a gallium selenide/zirconium nitride bromide heterobilayer was studied in r²SCAN+rVV10 with HSE06 band edges (remark: this method failed a lab check: barrier for holes), where its band offset VBM(ZrNBr) − VBM(GaSe) equals -0.674 eV.